According to HSE06 + SOC, electrons in Ag2Mo2O7 (P-1) has a S at carrier concentration 1e+18 cm⁻³ and T = 600 K of -755 μV K⁻¹, a S at carrier concentration 1e+19 cm⁻³ and T = 600 K of -556 μV K⁻¹, a S at carrier concentration 1e+20 cm⁻³ and T = 600 K of -359 μV K⁻¹ and a S at carrier concentration 1e+21 cm⁻³ and T = 600 K of -169 μV K⁻¹.

According to r2SCAN + SOC, n-type conduction in Na2Se2 (P6_3/mmc) (remark: The undoped crystal's own electrons and holes change the coefficient by 10 μV/K or more up to 10¹⁸ per cm³ at 900 K, and the second set's often at heavier doping and lower temperature too. Those values hang on the gap, and on giving electrons and holes the same relaxation time. r2SCAN usually makes a gap too narrow. HSE06 gives these bands a gap of 1.27 eV) has a S at carrier concentration 1e+18 cm⁻³ and T = 600 K of -458 μV K⁻¹, a S at carrier concentration 1e+19 cm⁻³ and T = 600 K of -266 μV K⁻¹ and a S at carrier concentration 1e+20 cm⁻³ and T = 600 K of -116 μV K⁻¹.

According to r2SCAN + SOC, electrons in Ca2SiS4 (Pnma) has a S at carrier concentration 1e+18 cm⁻³ and T = 600 K of -642 μV K⁻¹, a S at carrier concentration 1e+19 cm⁻³ and T = 600 K of -444 μV K⁻¹, a S at carrier concentration 1e+20 cm⁻³ and T = 600 K of -247 μV K⁻¹ and a S at carrier concentration 1e+21 cm⁻³ and T = 600 K of -76 μV K⁻¹.

At the HSE06 + SOC level, hole carriers in SbP3O9 (Cc) (remark: The holes are so heavy that they may hop rather than move in bands, which the calculation assumes) shows a S at carrier concentration 1e+18 cm⁻³ and T = 600 K of 778 μV K⁻¹, a S at carrier concentration 1e+19 cm⁻³ and T = 600 K of 580 μV K⁻¹, a S at carrier concentration 1e+20 cm⁻³ and T = 600 K of 381 μV K⁻¹ and a S at carrier concentration 1e+21 cm⁻³ and T = 600 K of 179 μV K⁻¹.

According to r2SCAN + SOC, holes in Ba2Ag2ZnO2Se2 (Cmce) has a S at carrier concentration 1e+18 cm⁻³ and T = 600 K of 615 μV K⁻¹, a S at carrier concentration 1e+19 cm⁻³ and T = 600 K of 418 μV K⁻¹, a S at carrier concentration 1e+20 cm⁻³ and T = 600 K of 232 μV K⁻¹ and a S at carrier concentration 1e+21 cm⁻³ and T = 600 K of 95 μV K⁻¹.

At the HSE06 + SOC level, hole carriers in AgSO3F (P2_1) shows a S at carrier concentration 1e+18 cm⁻³ and T = 600 K of 757 μV K⁻¹, a S at carrier concentration 1e+19 cm⁻³ and T = 600 K of 559 μV K⁻¹, a S at carrier concentration 1e+20 cm⁻³ and T = 600 K of 360 μV K⁻¹ and a S at carrier concentration 1e+21 cm⁻³ and T = 600 K of 160 μV K⁻¹.

According to HSE06 + SOC, hole carriers in Hg3BeSe4 (I-42m) has a S at carrier concentration 1e+18 cm⁻³ and T = 600 K of 584 μV K⁻¹, a S at carrier concentration 1e+19 cm⁻³ and T = 600 K of 390 μV K⁻¹, a S at carrier concentration 1e+20 cm⁻³ and T = 600 K of 216 μV K⁻¹ and a S at carrier concentration 1e+21 cm⁻³ and T = 600 K of 91 μV K⁻¹.

According to r2SCAN + SOC, electrons in Ag2CdSnSe2S2 (Fmm2) (remark: The undoped crystal's own electrons and holes change the coefficient by 10 μV/K or more up to 10¹⁸ per cm³ at 600 K and up to 10¹⁹ at 900 K, and the second set's often at heavier doping and lower temperature too. Those values hang on the gap, and on giving electrons and holes the same relaxation time. r2SCAN usually makes a gap too narrow. HSE06 gives these bands a gap of 0.91 eV) has a S at carrier concentration 1e+18 cm⁻³ and T = 600 K of -238 μV K⁻¹, a S at carrier concentration 1e+19 cm⁻³ and T = 600 K of -129 μV K⁻¹ and a S at carrier concentration 1e+20 cm⁻³ and T = 600 K of -48 μV K⁻¹.

According to HSE06 + SOC, electrons in LiNb3O8 (Cmcm) has a S at carrier concentration 1e+18 cm⁻³ and T = 600 K of -644 μV K⁻¹, a S at carrier concentration 1e+19 cm⁻³ and T = 600 K of -446 μV K⁻¹, a S at carrier concentration 1e+20 cm⁻³ and T = 600 K of -251 μV K⁻¹ and a S at carrier concentration 1e+21 cm⁻³ and T = 600 K of -75 μV K⁻¹.

At the HSE06 level, hole carriers in Rb2LiDyBr6 (Fm-3m) shows a S at carrier concentration 1e+18 cm⁻³ and T = 600 K of 764 μV K⁻¹, a S at carrier concentration 1e+19 cm⁻³ and T = 600 K of 566 μV K⁻¹, a S at carrier concentration 1e+20 cm⁻³ and T = 600 K of 368 μV K⁻¹ and a S at carrier concentration 1e+21 cm⁻³ and T = 600 K of 171 μV K⁻¹.

At the HSE06 + SOC level, n-type conduction in ZnHfN2 (I-42d) shows a S at carrier concentration 1e+18 cm⁻³ and T = 600 K of -520 μV K⁻¹, a S at carrier concentration 1e+19 cm⁻³ and T = 600 K of -324 μV K⁻¹ and a S at carrier concentration 1e+20 cm⁻³ and T = 600 K of -145 μV K⁻¹.

At the HSE06 + SOC level, hole carriers in LiIrSn4 (I4/mcm) shows a S at carrier concentration 1e+18 cm⁻³ and T = 600 K of -19 μV K⁻¹, a S at carrier concentration 1e+19 cm⁻³ and T = 600 K of -19 μV K⁻¹, a S at carrier concentration 1e+20 cm⁻³ and T = 600 K of -14 μV K⁻¹ and a S at carrier concentration 1e+21 cm⁻³ and T = 600 K of 28 μV K⁻¹.

According to HSE06 + SOC, n-type conduction in K2CuP (Cmcm) has a S at carrier concentration 1e+18 cm⁻³ and T = 600 K of -494 μV K⁻¹, a S at carrier concentration 1e+19 cm⁻³ and T = 600 K of -299 μV K⁻¹ and a S at carrier concentration 1e+20 cm⁻³ and T = 600 K of -127 μV K⁻¹.

At the r2SCAN + SOC level, n-type conduction in MgCdTeSe (I2_12_12_1) shows a S at carrier concentration 1e+18 cm⁻³ and T = 600 K of -365 μV K⁻¹, a S at carrier concentration 1e+19 cm⁻³ and T = 600 K of -180 μV K⁻¹ and a S at carrier concentration 1e+20 cm⁻³ and T = 600 K of -58 μV K⁻¹.

According to HSE06 + SOC, electrons in cubic PbTiO3 (Pm-3m) has a S at carrier concentration 1e+18 cm⁻³ and T = 600 K of -741 μV K⁻¹, a S at carrier concentration 1e+19 cm⁻³ and T = 600 K of -543 μV K⁻¹, a S at carrier concentration 1e+20 cm⁻³ and T = 600 K of -345 μV K⁻¹ and a S at carrier concentration 1e+21 cm⁻³ and T = 600 K of -150 μV K⁻¹.

At the r2SCAN + SOC level, electrons in α-Mg2V2O7 (P21/c) (remark: The electrons are so heavy that they may hop rather than move in bands, which the calculation assumes) shows a S at carrier concentration 1e+18 cm⁻³ and T = 600 K of -876 μV K⁻¹, a S at carrier concentration 1e+19 cm⁻³ and T = 600 K of -678 μV K⁻¹, a S at carrier concentration 1e+20 cm⁻³ and T = 600 K of -479 μV K⁻¹ and a S at carrier concentration 1e+21 cm⁻³ and T = 600 K of -282 μV K⁻¹.

According to r2SCAN + SOC, hole carriers in BaCa2In6O12 (P-6) (remark: The holes are so heavy that they may hop rather than move in bands, which the calculation assumes) has a S at carrier concentration 1e+18 cm⁻³ and T = 600 K of 839 μV K⁻¹, a S at carrier concentration 1e+19 cm⁻³ and T = 600 K of 641 μV K⁻¹, a S at carrier concentration 1e+20 cm⁻³ and T = 600 K of 443 μV K⁻¹ and a S at carrier concentration 1e+21 cm⁻³ and T = 600 K of 247 μV K⁻¹.

At the HSE06 + SOC level, n-type conduction in MgPtO3 (R3c) shows a S at carrier concentration 1e+18 cm⁻³ and T = 600 K of -773 μV K⁻¹, a S at carrier concentration 1e+19 cm⁻³ and T = 600 K of -575 μV K⁻¹, a S at carrier concentration 1e+20 cm⁻³ and T = 600 K of -378 μV K⁻¹ and a S at carrier concentration 1e+21 cm⁻³ and T = 600 K of -188 μV K⁻¹.

According to r2SCAN + SOC, hole carriers in BaAl(BO3)F2 (P-62c) (remark: The holes are so heavy that they may hop rather than move in bands, which the calculation assumes) has a S at carrier concentration 1e+18 cm⁻³ and T = 600 K of 846 μV K⁻¹, a S at carrier concentration 1e+19 cm⁻³ and T = 600 K of 647 μV K⁻¹, a S at carrier concentration 1e+20 cm⁻³ and T = 600 K of 449 μV K⁻¹ and a S at carrier concentration 1e+21 cm⁻³ and T = 600 K of 248 μV K⁻¹.

At the HSE06 + SOC level, electrons in Na3BeAlSi2O8 (P21212) shows a S at carrier concentration 1e+18 cm⁻³ and T = 600 K of -493 μV K⁻¹, a S at carrier concentration 1e+19 cm⁻³ and T = 600 K of -297 μV K⁻¹ and a S at carrier concentration 1e+20 cm⁻³ and T = 600 K of -123 μV K⁻¹.

According to r2SCAN + SOC, n-type conduction in ordered Cd0.5Zn0.5Se (Cm) has a S at carrier concentration 1e+18 cm⁻³ and T = 600 K of -308 μV K⁻¹, a S at carrier concentration 1e+19 cm⁻³ and T = 600 K of -135 μV K⁻¹ and a S at carrier concentration 1e+20 cm⁻³ and T = 600 K of -42 μV K⁻¹.

At the HSE06 + SOC level, n-type conduction in Ba3As2P (P-62m) shows a S at carrier concentration 1e+18 cm⁻³ and T = 600 K of -489 μV K⁻¹, a S at carrier concentration 1e+19 cm⁻³ and T = 600 K of -294 μV K⁻¹, a S at carrier concentration 1e+20 cm⁻³ and T = 600 K of -130 μV K⁻¹ and a S at carrier concentration 1e+21 cm⁻³ and T = 600 K of -46 μV K⁻¹.

According to r2SCAN + SOC, holes in SnGe2O6 (C2/c) has a S at carrier concentration 1e+18 cm⁻³ and T = 600 K of 772 μV K⁻¹, a S at carrier concentration 1e+19 cm⁻³ and T = 600 K of 574 μV K⁻¹, a S at carrier concentration 1e+20 cm⁻³ and T = 600 K of 377 μV K⁻¹ and a S at carrier concentration 1e+21 cm⁻³ and T = 600 K of 188 μV K⁻¹.

According to HSE06 + SOC, n-type conduction in SrCuNb2O6F (I-4m2) has a S at carrier concentration 1e+18 cm⁻³ and T = 600 K of -606 μV K⁻¹, a S at carrier concentration 1e+19 cm⁻³ and T = 600 K of -408 μV K⁻¹, a S at carrier concentration 1e+20 cm⁻³ and T = 600 K of -211 μV K⁻¹ and a S at carrier concentration 1e+21 cm⁻³ and T = 600 K of -46 μV K⁻¹.

According to HSE06 + SOC, n-type conduction in MgWO4 (P2/c) has a S at carrier concentration 1e+18 cm⁻³ and T = 600 K of -737 μV K⁻¹, a S at carrier concentration 1e+19 cm⁻³ and T = 600 K of -539 μV K⁻¹, a S at carrier concentration 1e+20 cm⁻³ and T = 600 K of -342 μV K⁻¹ and a S at carrier concentration 1e+21 cm⁻³ and T = 600 K of -157 μV K⁻¹.

At the r2SCAN + SOC level, hole carriers in ordered SiSe0.5S1.5 (Cm) shows a S at carrier concentration 1e+18 cm⁻³ and T = 600 K of 716 μV K⁻¹, a S at carrier concentration 1e+19 cm⁻³ and T = 600 K of 518 μV K⁻¹, a S at carrier concentration 1e+20 cm⁻³ and T = 600 K of 320 μV K⁻¹ and a S at carrier concentration 1e+21 cm⁻³ and T = 600 K of 130 μV K⁻¹.

According to r2SCAN + SOC, electrons in YScWO6 (P-31c) has a S at carrier concentration 1e+18 cm⁻³ and T = 600 K of -791 μV K⁻¹, a S at carrier concentration 1e+19 cm⁻³ and T = 600 K of -593 μV K⁻¹, a S at carrier concentration 1e+20 cm⁻³ and T = 600 K of -395 μV K⁻¹ and a S at carrier concentration 1e+21 cm⁻³ and T = 600 K of -202 μV K⁻¹.

At the HSE06 + SOC level, n-type conduction in Mg2HgCdS4 (I-42m) shows a S at carrier concentration 1e+18 cm⁻³ and T = 600 K of -391 μV K⁻¹, a S at carrier concentration 1e+19 cm⁻³ and T = 600 K of -202 μV K⁻¹ and a S at carrier concentration 1e+20 cm⁻³ and T = 600 K of -66 μV K⁻¹.

According to r2SCAN + SOC, n-type conduction in half-Heusler TiRhSb (remark: The undoped crystal's own electrons and holes change the coefficient by 10 μV/K or more up to 10¹⁹ per cm³ at 900 K, and the second set's often at heavier doping and lower temperature too. Those values hang on the gap, and on giving electrons and holes the same relaxation time) has a S at carrier concentration 1e+18 cm⁻³ and T = 600 K of -661 μV K⁻¹, a S at carrier concentration 1e+19 cm⁻³ and T = 600 K of -466 μV K⁻¹, a S at carrier concentration 1e+20 cm⁻³ and T = 600 K of -275 μV K⁻¹ and a S at carrier concentration 1e+21 cm⁻³ and T = 600 K of -138 μV K⁻¹.

At the HSE06 + SOC level, hole carriers in 2H-MoTe2 (P6_3/mmc) shows a S at carrier concentration 1e+18 cm⁻³ and T = 600 K of 665 μV K⁻¹, a S at carrier concentration 1e+19 cm⁻³ and T = 600 K of 467 μV K⁻¹, a S at carrier concentration 1e+20 cm⁻³ and T = 600 K of 272 μV K⁻¹ and a S at carrier concentration 1e+21 cm⁻³ and T = 600 K of 102 μV K⁻¹.

At the HSE06 + SOC level, hole carriers in Cd2BeO3 (Cmc2_1) shows a S at carrier concentration 1e+18 cm⁻³ and T = 600 K of 756 μV K⁻¹, a S at carrier concentration 1e+19 cm⁻³ and T = 600 K of 558 μV K⁻¹, a S at carrier concentration 1e+20 cm⁻³ and T = 600 K of 361 μV K⁻¹ and a S at carrier concentration 1e+21 cm⁻³ and T = 600 K of 170 μV K⁻¹.

According to HSE06 + SOC, n-type conduction in MgBeSi2As4 (I-4) has a S at carrier concentration 1e+18 cm⁻³ and T = 600 K of -528 μV K⁻¹, a S at carrier concentration 1e+19 cm⁻³ and T = 600 K of -337 μV K⁻¹, a S at carrier concentration 1e+20 cm⁻³ and T = 600 K of -185 μV K⁻¹ and a S at carrier concentration 1e+21 cm⁻³ and T = 600 K of -82 μV K⁻¹.